Calculated properties

Gd2O2Te (I4/mmm) / DFT-r2SCAN / average Bader volume per Gd atom 16.1 Å3 / average Bader volume per O atom 13.0 Å3 / average Bader volume per Te atom 41.0 Å3
Ag₅As (Cm) / DFT-r2SCAN / average Bader volume per Ag atom 17.3 Å3 / average Bader volume per As atom 19.4 Å3
Pt₃In₂Ge (Cmcm) / DFT-r2SCAN / average Bader volume per Pt atom 21.7 Å3 / average Bader volume per In atom 17.3 Å3 / average Bader volume per Ge atom 13.8 Å3
Bi₂SnTe₄ (R3̄m) / r2SCAN+rVV10 / average Bader volume per Bi atom 27.6 Å3 / average Bader volume per Sn atom 25.3 Å3 / average Bader volume per Te atom 39.5 Å3
ScZrCu10 (Pmmm) / DFT-r2SCAN / average Bader volume per Sc atom 11.7 Å3 / average Bader volume per Zr atom 15.1 Å3 / average Bader volume per Cu atom 13.7 Å3
Ca₂MnGaSe₅ (Cmc2₁) / DFT-r2SCAN / average Bader volume per Ca atom 14.4 Å3 / average Bader volume per Mn atom 12.0 Å3 / average Bader volume per Ga atom 13.8 Å3 / average Bader volume per Se atom 32.3 Å3
Mg2AgGa2Al2 (C2/m) / DFT-r2SCAN / average Bader volume per Mg atom 7.6 Å3 / average Bader volume per Ag atom 31.6 Å3 / average Bader volume per Ga atom 27.7 Å3 / average Bader volume per Al atom 16.1 Å3
MnNbTe₄ (P2/m) / r2SCAN+rVV10 / average Bader volume per Mn atom 12.6 Å3 / average Bader volume per Nb atom 15.7 Å3 / average Bader volume per Te atom 34.5 Å3
Ca₂Rh₂Bi (C2/c) / DFT-r2SCAN / average Bader volume per Ca atom 14.3 Å3 / average Bader volume per Rh atom 27.0 Å3 / average Bader volume per Bi atom 30.8 Å3
La₆IrZn₅ (Cmmm) / DFT-r2SCAN / average Bader volume per La atom 24.4 Å3 / average Bader volume per Ir atom 31.8 Å3 / average Bader volume per Zn atom 26.3 Å3
Rb₂IrCl₄F₂ (C2/m) / r2SCAN+rVV10 / average Bader volume per Rb atom 26.1 Å3 / average Bader volume per Ir atom 13.3 Å3 / average Bader volume per Cl atom 29.1 Å3 / average Bader volume per F atom 16.8 Å3
ScIrCuAl (F4̄3m) / DFT-r2SCAN / average Bader volume per Sc atom 9.5 Å3 / average Bader volume per Ir atom 27.6 Å3 / average Bader volume per Cu atom 15.2 Å3 / average Bader volume per Al atom 7.5 Å3